DFT results

Crystal; Symmetry; Theory; Remark; Result
Cs2ZnCl2Br2; #139; DFT (PBEsol); doubtful; hole effective mass (harmonic mean over directions) 2.383 m_0
K2YInO4; #10; DFT (PBEsol); doubtful; hole effective mass (harmonic mean over directions) 1.231 m_0
NaLuPo2; #166; r2SCAN meta-GGA; -; hole effective mass (harmonic mean over directions) 0.229 m_0
ordered Mg0.4Cd0.4Zn0.2S; #119; MVS; -; hole effective mass (harmonic mean over directions) 0.660 m_0
BeMgCd2Te4; #8; r2SCAN meta-GGA; -; "hole effective mass (harmonic mean over directions) 0.315 m_0; highest zone-center phonon frequency of the computed cell 423.5 cm^-1; enthalpy of mixing ΔH_mix from the Cm end members BeCd3Te4 and BeMg3Te4 3.956 meV per atom"
B7N4P3; #119; DFT (PBEsol); doubtful; hole effective mass (harmonic mean over directions) 0.313 m_0
RaMg2SeS2; #71; DFT-LDA; -; hole effective mass (harmonic mean over directions) 0.402 m_0
Rb2KTlCl4; #10; N12; doubtful; hole effective mass (harmonic mean over directions) 2.129 m_0